DFT results

When Ag1 Cu3 Pd2 (P4/mmm) is calculated with r²SCAN, the ΔE_f is -0.07 eV per atom.